Formula & Case & Method & Remark & Energy relative to 0.833 anatase TiO2 + 0.167 rutile GeO2 [meV per formula unit] \\
\hline
anatase-type TiO$_2$–GeO$_2$ superlattice with (001) stacking & 5/1 cation-layer stacking, stress-free & r2SCAN+rVV10 & not checked against measurements & 74.8 \\